Computed values

natively oxidized Cu (modeled by Cu2O(100), 5.6 μ-OH/nm²) vs SiOCH (modeled by methylated a-SiO2, 2.8 Si-CH3/nm², 1.4 OH/nm²), initial uptake of bis(ethylcyclopentadienyl)ruthenium with no inhibitor, 10 Pa precursor partial pressure
functional: transition-state theory on rev-vdW-DF2//r²SCAN+rVV10 (no better than guessing on published processes)
remark: this method missed its lab check on sticking probabilities; first steps on ideal surfaces, not a film's selectivity; one patch of a glass that a learned potential made; the limits are for a further step that takes 1 s or no time; the slab may have a lower form; this approach missed its lab check on selectivity; uptake on SiOCH may be too high; uptake on oxidised Cu may be too high
lower limit of log10 of the uptake rate on oxidised Cu over that on SiOCH at 150 °C: 6.9
upper limit of lg(R_Cu,ox/R_SiOCH) at T = 150 °C: 9.8